* yttrium scandium aluminum nitride (Y3ScAl2N6) [C2/m, no. 12]: DFT (PBEsol) compression modulus 167 GPa
* Ti-Pt-In compound TiPtIn [P-62m, no. 189]: DFT (r2SCAN) compression modulus 151 GPa
* Zn2CdHg2Se2Te3 [Cm]: PET-OMAD-S (machine-learned potential) compression modulus 47 GPa
* HfTa2Nb2C5 [C2/m]: DFT (PBEsol) compression modulus 316 GPa
* niobium gallium carbide (Nb3GaC) [Cmcm, no. 63]: PET-OMat-S (machine-learned potential) compression modulus 181 GPa
* Ti-Nb compound TiNb5 [Cmmm, no. 65]: DFT (PBEsol) compression modulus 168 GPa
* Ta2RuN3 [P-62m]: PET-OMAD-S (machine-learned potential) compression modulus 320 GPa
* Zr-In compound Zr2In [Cmcm, no. 63]: DFT (r2SCAN) compression modulus 104 GPa
* Ta2VCr [P4/mmm]: DFT (r2SCAN) compression modulus 211 GPa
* La8Al2Ge [C2/m]: PET-OMAD-S (machine-learned potential) compression modulus 41 GPa
* V-W-Mo compound VW5Mo6 [Immm, no. 71]: DFT (PBEsol) compression modulus 293 GPa
* Ti-Ta-Mo compound TiTa2Mo6 [P-31m, no. 162]: PET-MAD-S 1.6 (machine-learned potential) compression modulus 183 GPa
* Mo1 S1 Se3 W1 [Pmc21, no. 26]: MACE-MPA-0+D3(BJ) (machine-learned potential) compression modulus 55 GPa
* K3Rb2AuO2Te [P-4m2]: hybrid DFT (HSE06) compression modulus 23 GPa
* Te2P2S [C2/m]: rVV10 compression modulus 40 GPa
* Al2 Ga1 Ge2 Rh1 Sc3 [Amm2, no. 38]: SevenNet-0 (machine-learned potential) compression modulus 93 GPa
* Ru-Ni-Cu compound RuNiCu2 [R3m, no. 160]: DFT (PBEsol) compression modulus 216 GPa
* sodium nickel selenide (Na2NiSe2) [Cmc21, no. 36]: DFT (PBEsol) compression modulus 38 GPa
* Nb1 S8 Se2 W4 [Cm, no. 8]: rVV10 compression modulus 57 GPa
* Ti-Cu-Al compound Ti7Cu3Al4 [P4mm, no. 99]: DFT (PBEsol) compression modulus 129 GPa
* silver gallium aluminum oxide (Ag2GaAlO4) [I-4, no. 82]: DFT (r2SCAN) (remark: doubtful: the cell is unstable against strain in DFT) compression modulus 122 GPa
* Ga4 S1 Sb2 Sn1 [Fmm2, no. 42]: MACE-MPA-0+D3(BJ) (machine-learned potential) compression modulus 50 GPa
* lanthanum nickel silver silicide (LaNiAgSi2) [P4/nmm, no. 129]: PET-OMat-S (machine-learned potential) compression modulus 107 GPa
* Si7C2Ge5 [C2]: GFN1-xTB (tight binding) compression modulus 106 GPa
* manganese ruthenium bismuth phosphide (MnRuBi2P2) [Pm, no. 6]: MACE-MPA-0 (machine-learned potential) compression modulus 44 GPa
* Nb-Ru-Al compound NbRu5Al4 [P4/mmm, no. 123]: PET-OMAD-S (machine-learned potential) compression modulus 210 GPa
* Ga1 In1 Se1 Te1 [P3m1, no. 156]: PET-MAD-S 1.6+D3(BJ) (machine-learned potential) compression modulus 31 GPa
* Zr2Nb2BiSb [Cmcm]: DFT (PBEsol) compression modulus 129 GPa
* zirconium tantalum nickel silicide (ZrTaNi4Si4) [Cmmm, no. 65]: DFT (PBEsol) compression modulus 201 GPa
* Nb4Mn5Al [P4/mmm]: DFT (PBEsol) compression modulus 220 GPa
* Ta-Nb-W compound Ta2NbW3 [Cmmm, no. 65]: MACE-MPA-0 (machine-learned potential) compression modulus 288 GPa
* L12 CrCo3: DFT (PBEsol) (remark: doubtful) compression modulus 196 GPa